DFT results

methylated amorphous SiO2 (a model of SiOCH), with 2.8 Si-CH3 and 1.4 OH per nm², reaction GeH4 → GeH3* + H* (with the H going to the surface's O, opening one of the surface's Si-O bonds), 1.45 nm² cell, gas at 10 Pa by transition-state theory on HSE06-D3(BJ)//r²SCAN+rVV10 (remark: r2SCAN+rVV10 missed its lab check on sticking probabilities; a lower path may exist; one patch of a glass that a learned potential made; the slab may have a lower form; with estimated vibrations) => log10 of the net rate per site in s⁻¹, ignoring competing reactions (150 °C) -28.0, log10 of the net rate per site in s⁻¹, ignoring competing reactions (250 °C) -22.3, log10 of the net rate per site in s⁻¹, ignoring competing reactions (350 °C) -18.5, log10 of the net rate per site in s⁻¹, ignoring competing reactions (450 °C) -15.7
(001)Si/Si₂N₂O structure, Si atom (bonded to 2 N at 1.73 to 1.78 Å and 2 Si at 2.27 to 2.45 Å; 0.3 Å into the amorphous Si2N2O from the interface) in a stack by HSE06 ΔSCF (remark: atoms' shifts narrowly missed their lab check; one small model of the interface; the frozen core made Si's shifts 12% too large in test molecules; includes this model's interface dipole) => core-level Si 2p binding-energy shift (relative to the mean line inside the Si) 0.98 eV
low-density non-crystalline InGaZnO₄ (mass density 4.75 g/cm³), O atom (bonded to 1 In, 1 Ga and 2 Zn; 2.98 Å from the defect) at an O vacancy holding two H (charge 0; as two H on metals; the missing O was bonded to 1 Ga and 2 Zn; nearest metals Ga at 1.8 Å, Zn at 2.0 Å, Zn at 2.8 Å, In at 2.9 Å and Ga at 3.7 Å) by r2SCAN meta-GGA (remark: not checked against measurements; a learned potential made the glass; with the core hole its sign may differ) => initial-state O 1s binding-energy shift (relative to its element's mean in the defect-free film) 0.64 eV, initial-state O 1s binding-energy shift (relative to the same atom without the defect) -0.11 eV
Rh-doped Mo(110) (one substitutional Rh in the topmost layer) by rev-vdW-DF2 => height of Rh above the clean surface's top atoms -0.07 Å, displacement of Rh from the lattice site 0.07 Å, distance from Rh to the nearest Mo 2.64 Å, Bader charge of Rh -0.83 e, largest displacement of a host atom 0.07 Å
gas-phase reaction HN(CH3)2 + cyclo[OSiH2OSiH2OSiH2] → CH3N(CH3)SiH2OSiH2OSiH2OH, second reactant: a molecular model of a siloxane ring of three Si; surface modeled: silica by transition-state theory with Eckart tunneling on ωB97M-V//ωB97X-D3(BJ) (remark: not checked against measurements) => log10 of the rate constant in cm³ molecule⁻¹ s⁻¹ (100 °C, high-pressure limit) -26.3, log10 of the rate constant in cm³ molecule⁻¹ s⁻¹ (200 °C, high-pressure limit) -23.8, log10 of the rate constant in cm³ molecule⁻¹ s⁻¹ (300 °C, high-pressure limit) -22.1, log10 of the rate constant in cm³ molecule⁻¹ s⁻¹ (400 °C, high-pressure limit) -20.9
carbon (C) in Fd-3m, Hᵢ-Cᵢ complex, charge -1, Cs symmetry, atom: the defect's C, with 1 H and 3 C as neighbours by r2SCAN meta-GGA => single-atom (Einstein) wavenumber (stiffest axis, with all other atoms held) 1426 cm-1, single-atom (Einstein) wavenumber (middle axis, with all other atoms held) 1267 cm-1, single-atom (Einstein) wavenumber (softest axis, with all other atoms held) 1200 cm-1
non-crystalline In–Ga–Zn oxide with [In]:[Ga]:[Zn] = 2:1:3, O atom (bonded to 1 In and 3 Zn; 3.24 Å from the defect) at interstitial H (charge -1; as H on metal; nearest metals In at 1.8 Å, In at 2.5 Å, In at 2.9 Å, In at 3.2 Å and Zn at 3.3 Å) by LAK on r²SCAN geometries (remark: such values missed their lab check; a learned potential made the glass; usually not the lowest form at this charge) => quadrupole coupling C_Q of ¹⁷O -2.06 MHz
fifth transition state in the aqueous cleavage of the Si-N bond of Si(NHSiH3)(NH2)2-NH2 (a cluster model of silicon nitride) by HF with H3O⁺, 3 further explicit waters, etchant at 1 mol/L, its parts already together, associative path; at this point: Si-N breaks by B3LYP-D4/C-PCM => Si-N distance (bond to the leaving group) 3.059 Å, magnitude of the imaginary frequency 113 cm-1
bare Ru(0001), band of the bend of CH bonded to two C and Ru (mixed with the bend of NH bonded to C and Ru; C-C stretch of CH bonded to two C and Ru; the 4th highest in wavenumber of 7 such; 3 modes per cell) at the reacting site after the step aniline → NHPh* + H* (aniline dissociates at a bond to H), 1.0 nm² cell by DFT (PBEsol) (remark: such values missed their lab check in r2SCAN+rVV10; the product may have lower forms) => harmonic wavenumber (intensity-weighted mean) 1077 cm-1
clean C54-TiSi₂(001) slab, C atom (bonded to 3 H and C; one of 2 alike) of intact adsorbed iPrOH, coverage 0.64 × 10¹⁴ cm⁻² by r²SCAN on r²SCAN+rVV10 geometries (remark: the thin slab distorts; the surface is metastable, as it has a lower form) => Bader charge of C (ground state) 0.07 e
polar o-phase (Pca21) Hf₀.₅Zr₀.₅O₂ (001) film with 8 layers of metal ions and vacuum on both sides, bulk P ∥ c, alternating Hf/Zr planes, unpassivated, faces labeled by P as cut by r²SCAN on r²SCAN+rVV10 geometries (remark: not checked against measurements; the film left that phase as it relaxed, and what it became depends on the search) => excess energy per surface area (mean of both faces, relative to the crystal) 1.675 J/m², energy relative to the bulk monoclinic (P21/c) phase 400.9 meV per cation, vacuum level at the polarization's positive face minus that at its negative face -0.15 eV
amorphous In-Ga oxide (In:Ga = 2:1), In atom (bonded to 6 O at 2.14 to 2.35 Å), defect-free, quenched sample 2 by r²SCAN with semicore states (remark: such values missed their lab check, which had only other elements; a learned potential made the glass) => quadrupole coupling C_Q of ¹¹⁵In 258 MHz
LaAlO₃ perovskite, (111) film at 0% biaxial strain, space group Imma, pseudocubic axes a ≤ b ≤ c, single domain at 0 K and fixed strain by DFT-LDA (remark: not checked against measurements) => permittivity between fields of ±1 MV/cm (normal to the film) 24.4, polarization induced by 1 MV/cm (normal to the film) 2.07 μC/cm², energy density stored at 1 MV/cm (normal to the film) 1.04 J/cm³
wurtzite cadmium selenide in P6₃mc, point defect La_Cd by r²SCAN+rVV10 => Bader charge of the La atom (defect charge +1) 1.86 e
OH adsorbed on Sc/Si-terminated ScSi(010) (axes c < a < b) by r²SCAN+rVV10//rev-vdW-DF2 (remark: the same calculation in rev-vdW-DF2 missed its lab check) => formation energy (against H2O(g) and H2(g)) -1.89 eV
the gas-phase reaction [GaCl2I]2 → 2 GaCl2I by a collision-limit estimate on CCSD(T)//PBE0-D3(BJ) (remark: not checked against measurements) => log10 of an upper bound on the high-pressure rate constant in s⁻¹ (200 °C) 9.0, log10 of an upper bound on the high-pressure rate constant in s⁻¹ (300 °C) 10.8, log10 of an upper bound on the high-pressure rate constant in s⁻¹ (400 °C) 12.1
the reaction RhH(CO)2* → Rh(CO)2* + H* on Al/Rh-terminated RhAl(110) by RPBE//rev-vdW-DF2 (remark: this method puts whole depositions too far uphill) => reaction energy (each species adsorbed separately) -0.29 eV
AlCl adsorbed on θ-CuAl₂(001) with Al termination by detailed balance with unit sticking on RPBE//rev-vdW-DF2 (remark: the same calculation in rev-vdW-DF2 missed its lab check on binding energies) => log10 of the desorption rate constant in s⁻¹ (200 °C) 2.5, log10 of the desorption rate constant in s⁻¹ (300 °C) 4.8, log10 of the desorption rate constant in s⁻¹ (400 °C) 6.4
reaction HI* + O* → OH* + I* on Si-terminated Mo₃Si(110) by rev-vdW-DF2 (remark: not checked against measurements) => reaction energy (each species adsorbed separately) -1.02 eV
non-crystalline In–Ga–Zn oxide with [In]:[Ga]:[Zn] = 4:1:1, O atom (bonded to 3 In; to 4 In without the defect; 2.56 Å from the defect) at an O vacancy holding one H (charge -1; as H on metal; the missing O was bonded to 3 In and 1 Ga; nearest metals In at 2.2 Å, In at 2.2 Å, Ga at 2.6 Å, In at 2.9 Å and In at 3.0 Å) by r2SCAN meta-GGA (remark: such values missed their lab check; a learned potential made the glass; metals trap two of the electrons, and in HSE06 such forms are almost never as stable as charge +1; includes a lasting rearrangement of the glass) => quadrupole coupling C_Q of ¹⁷O 3.51 MHz, field-gradient asymmetry η 0.77
Ni adatom on a free-standing 1T-PtS₂ monolayer with a nearest-neighbour S divacancy across the layer, one vacancy in the top and one in the bottom face by RPBE on r²SCAN+rVV10 geometries (remark: the same calculation in r2SCAN+rVV10 missed its lab check; the empty opening is metastable) => binding energy (at its deepest site, against the free atom, positive if bound) 3.67 eV, energy relative to the free atom (at the transition state for passing through) -2.59 eV, energy relative to an adatom on the pristine sheet (at its deepest site) -1.23 eV, energy relative to an adatom on the pristine sheet (at the transition state for passing through) -0.14 eV
gaseous YCl3, name: yttrium trichloride by B2GP-PLYP-D3(BJ)//ωB97X-D3(BJ) (remark: not checked against measurements) => vertical ionization energy 11.35 eV, adiabatic ionization energy 10.60 eV, vertical electron affinity 1.40 eV, adiabatic electron affinity 1.52 eV, anion vertical detachment energy 1.68 eV
anatase titanium dioxide in I4₁/amd, point defect N_O, charge -1, atom: Ti with 1 N at 1.92 Å and 5 O at 1.94 to 2.12 Å, 1.9 Å from the defect by r²SCAN ΔSCF (remark: such values missed their lab check, which had only other elements) => core-level Ti 2p binding-energy shift (relative to the perfect crystal) -0.70 eV, initial-state part of the Ti 2p shift (relative to the perfect crystal) -0.61 eV, final-state (screening) part of the Ti 2p shift (relative to the perfect crystal) -0.09 eV
free pair of neutral scandium and rubidium atoms, lowest-energy electronic solution found by scalar-relativistic r²SCAN => energy of the next electron configuration found above the lowest (2.8 Å apart) 0.32 eV, energy of the next electron configuration found above the lowest (3 Å apart) 0.24 eV
aqueous oxidation of the Si-H bond of Si(NH2)3-H (a cluster model of hydrogen-rich nitride or polysilazane) by HO2⁻, 3 additional explicit water molecules, 1 M etchant, stepwise oxidation by r²SCAN-D4/SMD//B3LYP-D4 (remark: this method missed its lab check) => Gibbs energy of the reactant complex relative to the separated reactants (25 °C) 9.0 kJ/mol, Gibbs energy of the first transition state relative to the separated reactants (Si-O forms, 25 °C) 33.6 kJ/mol, Gibbs energy of the intermediate relative to the separated reactants (adduct, 25 °C) 7.5 kJ/mol, Gibbs energy of the second transition state relative to the separated reactants (H-O forms, Si-H breaks, O-O breaks and H transfer, 25 °C) 16.8 kJ/mol, Gibbs energy of the product complex relative to the separated reactants (25 °C) -438.2 kJ/mol
atomic P adsorbed on Si-terminated MnP-type RhSi(011) (axes b < a < c) by rev-vdW-DF2 => shortest bond from adsorbate P to surface Si 2.25 Å, shortest bond from adsorbate P to surface Rh 2.49 Å
porous OSG (SiCOH) with CH3/Si = 2/3 (Si₂₇C₁₈O₄₅H₅₄ cell), reaction Si-CH3 + H2O → Si-OH + CH4 of one molecule with one Si-CH3 bond, scission of a representative 1.84 Å bond, with 3 O and 1 C around the attacked silicon and 3 H and 1 Si around the leaving carbon, whose other bonds lie 111°, 111° and 112° from it by rev-vdW-DF2 on r²SCAN+rVV10 geometries (remark: the same calculation in r2SCAN+rVV10 missed its lab check on reaction energies; the glass is a bond-switching model) => reaction energy (from the free gas and the empty glass, with the by-product removed to the gas, negative if favourable) -1.08 eV
a-In-Ga-Zn-O (In:Ga:Zn = 1:1:2) containing an H_i defect, sample #5, 162 atoms by HSE06 hybrid DFT (remark: a learned potential made the glass; not checked against measurements; the RPA puts such levels lower in energy) => transition level below conduction band (+1/-1, between each charge's most stable site, counting only the hydride at -1) -0.90 eV, transition level below conduction band (+1/-1, between each charge's most stable site) -0.75 eV
2H-WSe2 in P63/mmc, Ge on Se's site by r²SCAN+rVV10 with HSE06 band edges (remark: such peaks were too low in GaN) => emission peak if radiative (electron capture at charge 0) 0.71 eV
diamond cubic silicon in Fd-3m, point defect Hfᵢ, charge +1, spin 3/2, about Td symmetry, nucleus: Si with 4 Si at 2.34 to 2.46 Å and 1 Hf at 2.80 Å, 2.8 Å from the atom with the most spin, mean of 6 alike by PBEsol on HSE06 geometries => net spin on the atom (in its Voronoi cell) 0.124 electrons
reaction HiPr-amd* → iPr-amd* + H* on Al/Co-terminated CoAl(110), HiPr-amd: N,N'-diisopropylacetamidine, iPr-amd: N,N'-diisopropylacetamidinate by r²SCAN+rVV10//rev-vdW-DF2 (remark: not checked against measurements; the program warned about an electronic state; the slab's lower magnetic state isn't used) => reaction energy (each species adsorbed separately) -0.68 eV
non-crystalline In–Ga–Zn oxide with [In]:[Ga]:[Zn] = 2:1:2, Zn atom (bonded to 4 O; 3.96 Å from the defect) at an O vacancy (charge +2; the missing O was bonded to 2 In and 1 Zn; nearest metals In at 2.1 Å, In at 2.4 Å, Zn at 2.7 Å, Ga at 3.1 Å and Zn at 3.4 Å) by LAK on r²SCAN geometries (remark: such values missed their lab check; a learned potential made the glass) => quadrupole coupling C_Q of ⁶⁷Zn -19.8 MHz